formula; symmetry; system; expt.; functional; result
monoclinic Ba3Si4P6; P2_1/m, #11; -; -; r2SCAN; "density 3.72 g/cm³; energy above competing phases -2 meV/atom; cohesive energy 4.29 eV/atom"
orthorhombic calcium manganite (CaMnO3); Pnma, #62; -; -; r2SCAN+U; "density 4.61 g/cm³; energy above competing phases 12 meV/atom"
rhombohedral Sc4SeS2; R-3m, #166; -; -; r2SCAN; "density 3.87 g/cm³; energy above competing phases 33 meV/atom; cohesive energy 5.23 eV/atom; states at Fermi level 0.46 per eV per atom"
hexagonal Gd6NiTe2 (gadolinium nickel telluride); P-62m, #189; -; -; r2SCAN; "density 8.44 g/cm³; energy above competing phases -2 meV/atom; cohesive energy 4.50 eV/atom; states at Fermi level 0.67 per eV per atom"
hexagonal Lu2Se (lutetium selenide); P6_3/mmc, #194; -; -; r2SCAN; "density 9.28 g/cm³; energy above competing phases 31 meV/atom; cohesive energy 4.90 eV/atom; states at Fermi level 0.62 per eV per atom"
CaY2O4; Fd-3m; -; -; r2SCAN; "density 4.23 g/cm³; energy above competing phases 57 meV/atom; cohesive energy 6.73 eV/atom"
Mn4H7; P63/mmc; -; -; r2SCAN+rVV10; "density 4.31 g/cm³; energy above competing phases -11 meV/atom; cohesive energy 2.83 eV/atom"
rhombohedral Bi2FeGaO6 (bismuth iron gallium oxide); R3, #146; -; -; r2SCAN+U; density 8.58 g/cm³
Cu4ZrTe4; I-42m; -; -; r2SCAN; "density 6.36 g/cm³; energy above competing phases 41 meV/atom; cohesive energy 3.76 eV/atom"
monoclinic AgCd5 intermetallic; Cm, #8; -; -; r2SCAN; "density 9.13 g/cm³; energy above competing phases 10 meV/atom; states at Fermi level 0.21 per eV per atom"
orthorhombic monocalcium aluminate (CaAl2O4); Cmcm, #63; -; CaAl2O4 (P21/c): density 2.98 g/cm³; r2SCAN; "density 3.95 g/cm³; energy above competing phases 91 meV/atom; cohesive energy 6.18 eV/atom"
tetragonal Zr4N5 (zirconium nitride); I4/m, #87; -; -; r2SCAN; "density 6.15 g/cm³; energy above competing phases 56 meV/atom; cohesive energy 6.98 eV/atom; states at Fermi level 0.19 per eV per atom"
triclinic BiZrO4 (bismuth zirconium oxide); P-1, #2; -; -; r2SCAN+rVV10; "density 7.73 g/cm³; energy above competing phases 45 meV/atom; cohesive energy 5.73 eV/atom"
monoclinic indium antimonate (InSbO4); P2/c, #13; NSP calculation; InSbO4 (tetragonal, P42/mnm): density 6.89 g/cm³ (calculated from lattice parameters); r2SCAN; "density 6.89 g/cm³; cohesive energy 4.43 eV/atom"
chalcopyrite silver aluminum selenide; -; -; density 5.07 g/cm³ (chalcopyrite, X-ray); r2SCAN; "density 4.95 g/cm³; energy above competing phases -50 meV/atom; cohesive energy 3.62 eV/atom"
tetragonal ZnInAlS4 (zinc indium aluminum sulfide); I-4, #82; -; -; r2SCAN; "density 3.50 g/cm³; energy above competing phases 3 meV/atom; cohesive energy 3.77 eV/atom"
triclinic lithium diselenide (Li2Se2); P-1, #2; -; -; r2SCAN; "density 3.38 g/cm³; energy above competing phases 52 meV/atom; cohesive energy 3.08 eV/atom"
Y2AgAl3; Cm; -; -; r2SCAN; "density 4.75 g/cm³; energy above competing phases 21 meV/atom; cohesive energy 4.15 eV/atom; states at Fermi level 0.46 per eV per atom"
Cr3Ir7; Amm2; -; -; r2SCAN; "density 18.27 g/cm³; energy above competing phases 67 meV/atom; cohesive energy 6.22 eV/atom; states at Fermi level 0.61 per eV per atom"
B2 ScCu; Pm-3m; -; -; r2SCAN+rVV10; "density 5.37 g/cm³; energy above competing phases -36 meV/atom; cohesive energy 4.44 eV/atom; states at Fermi level 0.61 per eV per atom"
orthorhombic MgSn2O5 (magnesium tin oxide); Cmcm, #63; -; -; r2SCAN+rVV10; "density 5.50 g/cm³; energy above competing phases 69 meV/atom; cohesive energy 5.03 eV/atom"
orthorhombic Cd4Se3S; Pmn2_1, #31; -; -; r2SCAN; "density 5.34 g/cm³; energy above competing phases 2 meV/atom; cohesive energy 2.63 eV/atom"
B2 ScIr; Pm-3m; -; -; revTPSS; "density 12.07 g/cm³; states at Fermi level 0.20 per eV per atom"
tetragonal BaAg2O2 (barium silver oxide); I4_1/amd, #141; -; -; r2SCAN; "density 6.90 g/cm³; energy above competing phases 17 meV/atom; cohesive energy 3.97 eV/atom"
ScZr3N; Pm-3m; -; -; PBEsol; "density 6.00 g/cm³; energy above competing phases 63 meV/atom; states at Fermi level 0.94 per eV per atom"
tetragonal MgZn4Se5 (magnesium zinc selenide); I-4, #82; -; -; r2SCAN; "density 4.83 g/cm³; energy above competing phases 9 meV/atom; cohesive energy 2.99 eV/atom"
orthorhombic Li3YIn4 intermetallic; Fmm2, #42; -; -; r2SCAN; "density 5.29 g/cm³; energy above competing phases 34 meV/atom; cohesive energy 2.73 eV/atom; states at Fermi level 0.35 per eV per atom"
trigonal MnFe5Ge3 (manganese iron germanide); P-31m, #162; -; -; r2SCAN; "density 8.10 g/cm³; energy above competing phases 106 meV/atom; cohesive energy 4.23 eV/atom; states at Fermi level 0.60 per eV per atom"
rhombohedral Y5Ti3N8 (yttrium titanium nitride); R-3m, #166; -; -; r2SCAN; "density 5.84 g/cm³; energy above competing phases 144 meV/atom; cohesive energy 6.37 eV/atom; states at Fermi level 0.29 per eV per atom"
rhombohedral Sb2Te2S; R-3m, #166; -; -; r2SCAN+D4; "density 5.84 g/cm³; energy above competing phases 3 meV/atom"
tetragonal CdZnS2 (cadmium zinc sulfide); P-4m2, #115; -; -; r2SCAN+rVV10; "density 4.56 g/cm³; energy above competing phases 18 meV/atom; cohesive energy 3.15 eV/atom"
monoclinic CaLaCrVO6; Pc, #7; -; -; r2SCAN+U; "density 5.55 g/cm³; energy above competing phases 11 meV/atom"